First-principles data

formula  method  remark  result
Fm-3m CaO(100) on R-3m BaSiF6(11-20)  r2SCAN+rVV10  -  interfacial work of separation 0.524 J/m²; closest atomic contact across the interface 2.36 Å; interfacial dipole energy -0.848 eV
Ir(111)/SnO2(110) (rutile structure)  r2SCAN+rVV10 with HSE06 band edges  -  ΦBn 0.258 eV
Fddd RuAl2(111) contacted by P6/mmm TaB2(10-11)  r2SCAN+rVV10 with HSE06 band edges  this method failed a lab check: a barrier's change between two metals on one substrate  ΦBn 0.892 eV; ΦBp -0.298 eV
P6_3/mmc MoSe2(0001) covered by Fd-3m MgAl2O4(111)  r2SCAN+rVV10  -  interfacial work of separation 0.765 J/m²; closest atomic contact across the interface 2.43 Å; interfacial dipole energy -0.522 eV